{"formula": "ordered Mg2Cd0.5Hg0.5SnSe4", "sg": "Pm", "xc": "HSE12", "calculated lowest direct bandgap [eV]": 2.241}
{"formula": "In6P3AsSb2", "sg": "P3m1", "case": "-1% uniaxial strain along [0001]", "xc": "M06-HF", "calculated lowest direct bandgap [eV]": 4.278}
{"formula": "CdZrO3", "sg": "Pnma", "case": "at 20 GPa", "xc": "HSE06", "calculated lowest direct bandgap [eV]": 4.780}
{"formula": "MgPb4S3Se2", "sg": "I4/mmm", "xc": "HSE06", "calculated lowest direct bandgap [eV]": 1.429}
{"formula": "C10H12N2", "sg": "Cc", "case": "at 1 GPa", "xc": "evGW@r2SCAN", "calculated lowest direct bandgap [eV]": 5.648}
{"formula": "Ga2PAs", "sg": "R-3m", "xc": "HSE06", "calculated lowest direct bandgap [eV]": 1.730, "observed": "GaP0.5As0.5 (alloy, F-43m): smallest direct gap = 2.04 eV (polycrystal, 1e+17 carriers per cm³, 300 K, electroreflectance)"}
{"formula": "InN (indium nitride)", "sg": "F-43m", "case": "+2.25% shear strain between [110] and [001]", "xc": "HSE06", "calculated lowest direct bandgap [eV]": 0.488, "strain energy Es [meV per atom]": 2.509, "τ [GPa]": 2.222, "observed": "unstrained InN (zincblende, F-43m): band gap = 0.61 eV (direct)"}
{"formula": "Al3BAs3Sb", "sg": "Amm2", "case": "-3% uniaxial strain along [001]", "xc": "r2SCANh", "calculated lowest direct bandgap [eV]": 1.452}
{"formula": "AuS2Cl", "sg": "C2221", "xc": "r2SCAN", "calculated lowest direct bandgap [eV]": 1.394}
{"formula": "Be3MgSe4", "sg": "P-43m", "case": "-3% biaxial strain in the (001) plane", "xc": "r2SCAN", "calculated lowest direct bandgap [eV]": 2.991}
{"formula": "GaO8Pb4Ta", "sg": "Cmmm", "case": "on the lattice of Ba4GaTaO8", "xc": "MS0", "calculated lowest direct bandgap [eV]": 2.156}
{"formula": "ZnTe (zinc telluride)", "sg": "P-3m1", "xc": "DSH", "calculated lowest direct bandgap [eV]": 1.983, "observed": "ZnTe (cubic, F-43m): band gap = 2.28 eV (300 K, direct)"}
{"formula": "C6H3F5O3Se", "sg": "P-1", "xc": "DD-r2SCANH", "calculated lowest direct bandgap [eV]": 6.691}
{"formula": "CTe2 (carbon ditelluride)", "sg": "Pbcn", "xc": "HSE06+D3", "calculated lowest direct bandgap [eV]": 1.601}
{"formula": "O8PbZn7", "sg": "P3m1", "xc": "HSE06", "calculated lowest direct bandgap [eV]": 3.224}
{"formula": "CdI6Mg2", "sg": "C2/m", "case": "at 4 GPa", "xc": "DSH", "calculated lowest direct bandgap [eV]": 4.044}
{"formula": "cubic double perovskite strontium aluminum niobate", "case": "+2.4% uniaxial strain along [111]", "xc": "AM05", "calculated lowest direct bandgap [eV]": 2.914}
{"formula": "Zr2PtS6", "sg": "P-31m", "case": "+2% biaxial strain in the (0001) plane", "xc": "vdW-DF3-opt1", "calculated lowest direct bandgap [eV]": 1.190}
{"formula": "M-fergusonite lutetium niobate", "case": "-1% uniaxial strain along [010]", "xc": "HSE12s+SOC", "calculated lowest direct bandgap [eV]": 5.754, "hole conductivity effective mass (directional harmonic mean) [m_e]": 1.684, "strain energy Es [meV per atom]": 0.836, "stress along the uniaxial loading direction (positive for tension) [GPa]": -2.296}
{"formula": "C7H7BrO4", "sg": "P-1", "xc": "LDA", "calculated lowest direct bandgap [eV]": 2.701}
{"formula": "C3H3BrN2O3", "sg": "P21/m", "case": "-0.5% biaxial strain in the (100) plane", "xc": "SCAN+rVV10", "calculated lowest direct bandgap [eV]": 3.390}
{"formula": "La6BiSbO6", "sg": "Cm", "xc": "GW (G₀W₀@r2SCAN)", "calculated lowest direct bandgap [eV]": 1.794}
{"formula": "Ca4SeSr2Te5", "sg": "C2/m", "case": "+2% uniaxial strain along [010]", "xc": "r2SCAN", "calculated lowest direct bandgap [eV]": 2.545}
{"formula": "CCl3F3Si", "sg": "C2/m", "case": "+0.8% uniaxial strain along [100]", "xc": "SOGGA", "calculated lowest direct bandgap [eV]": 6.295}